According to r²SCAN+rVV10, cubic Si(111) covered by rock-salt LuN(100), coincidence cell 3 has a shortest distance across of 1.81 Å.
According to r²SCAN+rVV10, Fm-3m Cu(111) on P-3m1 BaMg2Bi2(0001) (remark: this method failed a lab check: work of separation) has a work of separation of 1.49 J/m².
At the r²SCAN+rVV10 with HSE06 band edges level, Pd(001) in contact with SrO(001) (rock salt structure) shows an electron barrier of 2.66 eV.
According to r²SCAN+rVV10 with HSE06 band edges, Pm-3m KZnF3(110) on F-43m InP(110) has a valence offset (film less substrate) of -3.23 eV and a conduction offset (film less substrate) of 1.76 eV.
At the r²SCAN+rVV10 with HSE06 band edges level, the Ir(110)/1L MoS<sub>2</sub> contact (remark: this method failed a lab check: a barrier's change between two contacts, against spectra) shows an electron barrier of 0.899 eV and a hole barrier of 1.18 eV.
At the r²SCAN+rVV10 level, orthorhombic SrBi<sub>2</sub>Ta<sub>2</sub>O<sub>9</sub>(110) covered by hexagonal Hf(0001) (remark: this method failed a lab check: work of separation) shows a work of separation of 3.94 J/m².
According to r²SCAN+rVV10, A15 Cr<sub>3</sub>Si(100) covered by tetragonal Ti<sub>5</sub>Se<sub>4</sub>(100) has a work of separation of 2.00 J/m², a shortest distance across of 2.34 Å and a contact potential of -0.742 eV.
According to r²SCAN+rVV10 with HSE06 band edges, orthorhombic GeS(100)/cubic InAs(110) has a valence offset (film less substrate) of 0.0430 eV and a conduction offset (film less substrate) of 1.44 eV.
At the r²SCAN+rVV10 level, orthorhombic NiSi(011) covered by fcc Rh(100), coincidence cell 3 shows a work of separation of 4.36 J/m², a shortest distance across of 2.28 Å and a contact potential of 0.447 eV.
At the r²SCAN+rVV10 level, tetragonal Ca<sub>4</sub>As<sub>2</sub>O(101) covered by tetragonal La<sub>2</sub>O<sub>2</sub>Te(103) shows a work of separation of 1.18 J/m², a shortest distance across of 2.21 Å and an interface dipole of 0.297 eV.
At the DFT-r2SCAN level, a TiGe<sub>2</sub>/CdSe(10-10) Schottky junction shows an interface energy of 0.586 J/m².
According to r²SCAN+rVV10, tripotassium hydrogen diselenate in C2/c has a shear modulus of 17 GPa and a Young's modulus of 42 GPa.